{"compound": "wolframite-type MgWO4", "space_group": "P2/c", "system": "(001) surface, 7.4 Å film", "method": "HSE06@PBE", "ionization potential [eV]": 8.12}
{"compound": "RuMoN₂", "space_group": "No. 194", "method": "DFT-PBE", "lattice constant a [Å]": 2.877, "lattice constant c [Å]": 11.18, "density [g/cm³]": 9.330, "mean distance to the nearest neighbour [Å]": 2.146, "shortest distance between two atoms [Å]": 2.121}